According to HSE06 hybrid DFT, GdZn$_2$Al$_2$ (space group Fmmm) has a computed bandgap of 0.00 eV.
At the HSE06 hybrid DFT level, the (100) facet of Na$_5$HCl$_4$ (space group I4/mmm) (5.9 Å thick) shows a height difference between the highest and lowest nuclei in the film of 4.005 Å and a closest atom–atom distance of 2.480 Å.
According to PET-MAD-S 1.6 (machine-learned potential), a germanium atom occupying an arsenic lattice site (Ge$_{\mathrm{As}}$) (3-fold site) in Ba$_2$SrIn$_2$As$_4$ (space group P$\bar{1}$) (site fraction 1/16) has a substitution energy E$_{sub}$ of 1.13 eV.
According to r²SCAN+SOC, MgTi$_2$Pt$_2$ (space group P4/mbm) has an average volume per atom of 16.8 Å3/atom.
According to r²SCAN+rVV10, Co3PdNi (space group Cmcm) has a total magnetic moment per atom of 1.30 Bohr magnetons per atom.
According to DFT (PBEsol), the (110) facet of Ta$_8$Ru (space group I4/mmm) (20.7 Å thick) has a workfunction of 4.88 eV.
According to r²SCAN+rVV10, the (100) surface of MgPt2Al (space group I4/mmm) (6.1 Å film) (remark: doubtful: it includes the strain energy of another functional's geometry) has a surface energy σ of 1.83 J/m².
According to DFT (PBEsol), the (100) surface of BaCu2HfSe4 (space group I222) (12.6 Å film) has a conduction band minimum below the vacuum level of 4.09 eV.